Computed values

crystal  space group  method  result
Fr2NpF6  #164  r2SCAN shifted to the HSE06 gap  n_∞ 1.54; electronic dielectric constant 2.38; optical constant n at 589 nm 1.55; double refraction at long wavelengths 0.020; optical anisotropy Δn (589 nm) 0.021; V_d 82
GaAl2CrS6  C2/c  r2SCAN shifted to the HSE06 gap  refractive index n at 3° from [100] (λ = 589 nm) 2.73; RI at 589 nm (along b) 2.79; 589 nm index of refraction with vibration direction nearly normal to (001) 2.81
Na2SiH6  #225  r²SCAN  electron effective mass m* 0.40 m₀
CaCu5-type LaNi5  -  r²SCAN  interband part of Im ε(ω) at a photon energy of 3 eV 12; interband part of Im ε(ω) at a photon energy of 5 eV 7.6
Rh3IrPt2  P4/mmm  r²SCAN  Rh 4d PDOS at E_F (states/eV/Rh atom) 1.27; Ir 5d PDOS at E_F (states/eV/Ir atom) 0.99; Pt 5d PDOS at E_F (states/eV/Pt atom) 0.89
Tb3CuGeSe7  #173  r²SCAN  hole effective mass in the ab plane 0.68 m₀; effective mass of holes in the c direction 3.4 m₀
Sc2Co3Sn  P63/mmc  r²SCAN  nearest-neighbour spacing d(Co–Co) 2.35 Å; nearest-neighbour bond length d(Co–Sn) 2.65 Å; nearest-neighbour bond length d(Sc–Co) 2.95 Å
CuInVO5  #14  r²SCAN  ΔE to next VB (same spin) 0.01 eV
Ag3MnCr2Se6  #12  r²SCAN  K_0 74 GPa
Zr4PN3  #194  r²SCAN  enthalpy of formation -1.77 eV per atom
Sr4Nb3O10(PO4)  #1  r2SCAN shifted to the HSE06 gap  direct absorption onset at α = 1 μm⁻¹ 4.23 eV; calculated optical absorption onset relative to E_g 0.67 eV; direct absorption onset at α = 10 μm⁻¹ 5.29 eV; optical absorption coefficient for vertical transitions at a wavelength of 589 nm 0.00 per μm; ideal solar cell efficiency η (thickness L = 0.5 μm, direct absorption) 0.0 %
HfNi11P  C2/m  r²SCAN  electronic DOS at the Fermi energy 1.01 per eV per atom